First-principles data

| crystal | case | functional | remark | result |
|---|---|---|---|---|
| hydroxylated monoclinic ZrO$_{2}$(001) with 7.5 bridging OH/nm² | reaction O-H* + Ti(OiPr)4 → O-Ti(OiPr)3* + iPrOH (first ligand exchange), periodic surface cell, 1.07 nm² | r2SCAN+rVV10 | crowded by its periodic images | Bader charge of the reacting H atom at the transition state 0.63 e; Bader charge of the reacting Ti atom at the transition state 2.33 e |
| a-HfO$_{2}$ with a surface OH coverage of 6.7 per nm² | reaction O-H* + HfCp(NMe2)3 → O-Hf(C5H5)(NMe2)2* + HNMe2 (HfCp(NMe2)3 = (cyclopentadienyl)tris(dimethylamido)hafnium) at a full inhibitor layer of methanesulfonic acid (bound by MeSO3H + OH* → CH3SO3* + H2O; 4.2 per nm²), simulation cell cross-section 1.19 nm² | r2SCAN+rVV10 | an unconfirmed saddle; one patch of a glass that a learned potential made | Bader charge of the reacting H atom at the transition state 0.59 e; Bader charge of the reacting Hf atom at the transition state 2.48 e; Bader charge of the reacting N atom at the transition state -1.18 e |